We ran HISS on a V_O–2H complex near the a-HfO2/monolayer WS2 interface (1.1 Å into the amorphous HfO2 from interface 1) (remark: one site in one model; one charge is only metastable; the same calculation in HSE06 missed its lab check) and found that its transition level above valence band of monolayer WS2 (+2/+1) is 4.00 eV and its transition level above valence band of monolayer WS2 (+2/0) is 2.65 eV.